Simulation summary

Formula, Space group, System, Functional, Result
orthorhombic AsF₁₀NaSr₂, No. 63, -, r2SCAN, volume 13 Å³ per atom
cubic CaCs₂F₆Mg(100) surface, No. 221, -, r2SCAN+rVV10, surface energy 0.5 J/m²
triclinic CuV₂O₆ (copper metavanadate), No. 2, -, r2SCAN+U+rVV10, formation energy -1.9 eV per atom
tetragonal Sb₅SiTi₁₀, No. 97, face: (0 0 1), r2SCAN, share of the equilibrium shape on {001} 2 %
ZnSnN2, P3m1, -, HSE06, computed least direct gap 2.05 eV; computed band gap with spin-orbit coupling 1.77 eV; density 7.27 g/cm³; energy above competing phases 172 meV/atom
hexagonal MoN₈Ta₇, No. 187, -, r2SCAN, formation energy -1.2 eV per atom
tetragonal Cu₂GeSiTi₂(112) surface, No. 129, -, r2SCAN, surface energy 1.6 J/m²
triclinic HIn₂NRb₆S₅, No. 1, -, r2SCAN+rVV10, bulk modulus 22 GPa
RbCaAu2As2, P63/mmc, -, r2SCAN, bulk modulus 49 GPa
Ti7Nb2C6Sb2, C2/m, -, r2SCAN, density 5.94 g/cm³; energy above competing phases 15 meV/atom; cohesive energy 6.49 eV/atom; states at Fermi level 0.43 per eV per atom
rhombohedral La₃O, No. 167, -, "r2SCAN, with faces that a learned potential relaxed and DFT didn't", "formation energy of a 5 nm particle, from slabs that a learned potential relaxed and DFT didn't -1.276 eV per atom"
Cs2LiAlAs2, Pmma, -, optB86b-vdW, formation energy -0.6 eV per atom